{"formula": "BaCu2O6Sr3", "sg": "No. 5", "xc": "DFT-LDA", "remark": "doubtful: it includes the strain energy of another functional's geometry", "Ba2CuO3–Sr2CuO3 mixing energy (Immm endmembers as reference) [meV/atom]": 20.78}